We ran r2SCAN+rVV10 on adsorbed BF3 on a fluorinated monoclinic ZrO2 (-111) surface carrying 18.0 F atoms per nm² (non-dissociative adsorption, θ = 0.75 nm⁻²) (remark: the surface is metastable, as it has a lower form; a bond of the surface opens) and found that its shortest F-Zr bond length between adsorbate and surface is 2.23 Å, its shortest B-F bond length between adsorbate and surface is 1.56 Å and its maximum change in B–F bond length upon adsorption is 0.152 Å.